First-principles data

[RPBE] W (Im-3m, cubic), ordered substitutional alloy with Mn occupying 1/16 of the W sites, W15Mn cell in Pm-3m, no net charge: average lattice parameter a referred to the host unit cell = 3.182 angstrom